- LiCa8Mn15Sb16 in Cm, #8: r²SCAN+rVV10 maximum atomic magnetic moment μ_max 4.25 μB, magnetisation μ0M 0.05 T, magnitude of the spin polarisation P at the Fermi energy 6 %, energy of the lowest non-ferromagnetic order relative to the ferromagnetic state -212 meV per magnetic atom
- SrGa2O(BO3)2 (01-18) surface in R-3c, #167: r²SCAN ionization potential 6.2 eV